With DFT (r2SCAN), we obtain for Rh2IrGa3 [P4/mmm] a states at the Fermi level per eV per atom of its element (Rh 4d) of 0.44, a states at the Fermi level per eV per atom of its element (Ir 5d) of 0.28, a states at the Fermi level per eV per atom of its element (Ga 4s) of 0.057 and a states at the Fermi level per eV per atom of its element (Ga 4p) of 0.12.

Calculations on YBi2InO6 [P21/c] with r²SCAN shifted to the HSE06 gap yield an onset of direct absorption at 1 per μm of 4.12 eV, a calculated onset above band gap of 0.11 eV, an onset of direct absorption at 10 per μm of 4.45 eV, a direct absorption at 589 nm of 0.00 per μm and an efficiency of an ideal solar cell 0.5 μm thick by direct absorption of 0.0 %.